DFT results

## C2H5 + O → C2H4 + OH reaction with all species adsorbed on Ir(111)
rev-vdW-DF2 results
C-H distance in the transition state (breaking bond): 1.38 Å
H-O distance in the transition state (forming bond): 1.39 Å
magnitude of the transition state's imaginary frequency (rigid slab): 1428 cm-1
net Bader charge on the adsorbate in the transition state: -0.66 e
zero-point correction to the forward barrier: -0.15 eV

## a-SiO2 surface at a coverage of 4.1 F nm⁻², etch step (*O)2SiF2 + H(g) → (*O)SiHF2 + *O• (H• breaking the Si-O back bond, from the Si side), Si–F = 1.56/1.58 Å and Si–O = 1.60/1.61 Å for one Si of the site before scission of its 1.60 Å bond, 1.45 nm² supercell
rev-vdW-DF2//r2SCAN+rVV10 results
remark: not checked against measurements; one patch of a glass that a learned potential made; one site of one small amorphous model; the surface is metastable, as it has a lower form
adsorption energy before reaction (negative if bound): -0.04 eV
reaction energy (from the separated reactants to the product): 1.71 eV

## glassy InGaZnO4, O atom (bonded to 2 In and 1 Ga; 3.72 Å from the defect) at an O vacancy holding one H (charge +1; as H on metal; the missing O was bonded to 1 In, 1 Ga and 2 Zn; nearest metals Ga at 1.9 Å, In at 2.3 Å, Zn at 2.6 Å, Zn at 3.1 Å and In at 3.6 Å)
HSE06 on r2SCAN geometries results
remark: such values missed their lab check; a learned potential made the glass; includes a lasting rearrangement of the glass
quadrupole coupling C_Q of ¹⁷O: 5.71 MHz

## reaction Al(CH3CH(CH2)CH3)2(Me-amd)* → Al(CH3CH(CH2)CH3)2* + Me-amd* on Al-terminated θ-CuAl2(001), Me-amd: N,N'-dimethylacetamidinate
harmonic transition-state theory on optB88-vdW//rev-vdW-DF2 results
remark: the same calculation in rev-vdW-DF2 missed its lab check on barriers; the path may rise further; only an estimate, as no saddle converged
log10 of the forward rate constant in s⁻¹ (200 °C): 2.6
log10 of the forward rate constant in s⁻¹ (300 °C): 4.4
log10 of the forward rate constant in s⁻¹ (400 °C): 5.7
log10 of the backward rate constant in s⁻¹ (300 °C, per site at unit coverages): 3.3
log10 of the reaction probability per collision from the gas (300 °C): -0.1

## O-site Cl dopant in amorphous InGaZnO (In/Ga/Zn = 2/3/1), in place of an O atom that had two Ga neighbors at 1.84 and 1.87 Å and one In neighbor at 2.07 Å
DD-PBE0 results
remark: a learned potential made the glass; not checked against measurements; one site in one model; the ion has left its site, so it's more like an interstitial near a neutral vacancy; includes a lasting rearrangement of the glass
transition level below conduction band (+1/-1): -0.06 eV

## TiO2/ZrO2 superlattice (rutile phase, (001) stacking), layers alternately 2 and 1 cation planes thick, unstressed C2/c cell, parent rutile coordinate system with a ≤ b
PBEsol on r2SCAN+rVV10 geometries results
remark: not checked against measurements; the rutile cell can't hold a distortion that may lower it; its symmetry isn't settled
mean Born effective charge of Ti along a: 6.10 e
mean Born effective charge of Ti along b: 6.10 e
mean Born effective charge of Ti along c: 7.18 e
mean Born effective charge of Zr along a: 5.88 e
mean Born effective charge of Zr along b: 5.88 e
mean Born effective charge of Zr along c: 7.03 e

## reaction Zr(N(CH3)2)4* → Zr(CH3NCH2)(N(CH3)2)3* + H* on Si-terminated ZrSi2(021) (axes c < a < b)
r2SCAN+rVV10//rev-vdW-DF2 results
remark: the same calculation in rev-vdW-DF2 missed its lab check
activation barrier from the adsorbed reactant: 0.95 eV
energy of the transition state relative to the gas-phase reactant: -1.62 eV

## reaction Mo((CH3)3CN)2(N(CH3)2)2(g) + 9 CH3CH2OH(g) → Mo(s) + 9 CH3CHO(g) + 2 N2(g) + 12 CH4(g)
rev-vdW-DF2 results
remark: this method missed its lab check, putting depositions too far uphill
electronic reaction energy: 0.79 eV
reaction free energy with each gas at 1 bar (200 °C): -9.91 eV
reaction free energy with each gas at 1 bar (300 °C): -11.79 eV
reaction free energy with each gas at 1 bar (400 °C): -13.66 eV

## diamond cubic Si (Fd-3m), Al on Si's site next to Sn on Si's site, in its lowest form at each charge
HSE06 hybrid DFT results
remark: the pair may not be bound
transition level above valence band (0/-1): 0.21 eV
pressure coefficient of the transition level's height above the valence band (0/-1): -1 meV/GPa
pressure coefficient of the transition level's depth below the conduction band (0/-1): -16 meV/GPa

## clean W(110), (diethylamino)trimethylsilane adsorbed, 1.13 nm² supercell
optB88-vdW//r2SCAN+rVV10 results
remark: not checked against measurements
molecular adsorption energy (negative if bound): -0.96 eV

## polar o-Hf0.5Zr0.5O2 with 3.12% of the cations replaced by Mg and 1.56% of the O sites left vacant as compensation, single-domain (001) epitaxial film at -1% in-plane biaxial strain, single Zr16Hf15MgO63 SQS, 1 ∥ long axis, 3 ∥ polarization defined relative to the fluorite phase
r2SCAN+rVV10 results
remark: not checked against measurements
piezoelectric constant e33: -1.00 C/m²
piezoelectric constant e31: -0.93 C/m²
piezoelectric constant e32: -1.57 C/m²
piezoelectric constant e15: -0.10 C/m²
piezoelectric constant e24: 0.75 C/m²

## amorphous HfO2 surface with an OH density of 6.7 nm⁻², reaction [C4H9O3P]H* + MoO2Cl2 → [C4H9O3P]MoOCl2(OH)* at a full inhibitor layer of butylphosphonic acid (bound by BuPO3H2 + OH* → PC4H10O3* + H2O; 3.3 per nm²), less one molecule per cell,, supercell area 1.19 nm², p_gas = 10 Pa
transition-state theory on r2SCAN+rVV10 results
remark: not checked against measurements; one patch of a glass that a learned potential made; with estimated vibrations
log10 of the prefactor of the reaction from the adsorbed state in s⁻¹ (400 °C): 13.2
log10 of the rate constant of the reaction from the adsorbed state in s⁻¹ (400 °C): 2.7

## bromellite (BeO), zinc substituting for beryllium, charge state 0, defect concentration 1×10²⁰ cm⁻³, orientational average
HSE06 (partly with r2SCAN force constants) + T-matrix and Boltzmann transport results
remark: the same calculation in r2SCAN missed its lab check
lattice thermal conductivity at 200 K: 229 W/(m K)
lattice thermal conductivity at 400 K: 148 W/(m K)
lattice thermal conductivity at 600 K: 106 W/(m K)

## argon–technetium neutral-atom pair in isolation, ΔE = E_pair − ΣE_atom, lowest electronic state identified
scalar-relativistic r2SCAN results
remark: not checked against measurements; r2SCAN's free Tc atom has a configuration that isn't the lowest in CCSD(T)
interaction energy (2.6 Å apart): 0.303 eV
interaction energy (2.8 Å apart): 0.149 eV
interaction energy (3 Å apart): 0.070 eV

## substitutional Al on the W site in amorphous WN, sample mean, one value per site
r2SCAN meta-GGA results
remark: not checked against measurements; a learned potential made the glass; only 1 site gave a value; sites were chosen for an easy hop of the host's atom
binding energy to a neighbouring W vacancy (positive if they attract): -0.64 eV
activation energy of the vacancy hop relative to W's own (barrier difference less binding): -0.98 eV

## SiI3N(C(CH3)(NCH(CH3)2))(CH(CH3)2) adsorbed on Co/Si-terminated CoSi(100)
r2SCAN+rVV10//rev-vdW-DF2 results
remark: the same calculation in rev-vdW-DF2 missed its lab check on binding energies; an adsorbate has partly split; a lower, chelated state may have been missed; the slab's lower magnetic state isn't used
harmonic free energy of adsorption at 10 Pa (200 °C): -1.27 eV
harmonic free energy of adsorption at 10 Pa (300 °C): -0.96 eV
harmonic free energy of adsorption at 10 Pa (400 °C): -0.66 eV